crystal, system, functional, remark, initial-state part of the V 2p3/2 shift (relative to V bonded to 4 O in gaseous VO(OiPr)3) [eV]
α-cristobalite SiO2(101) with 4.9 single silanols per nm², "V atom (in C6H16O4V; bonded to 4 O, and to O of the surface) of the adsorbed product of the step O-VO(OiPr)2* + H2O → O-V(OH)2(OiPr)2* (earlier: VO(OiPr)3 binds at O-H and loses OiPr as iPrOH), coverage 0.61 per nm²", r²SCAN ΔSCF on r²SCAN+rVV10 geometries, not checked against measurements; the product may have lower forms; less sure for a transition metal in a compound, 2.35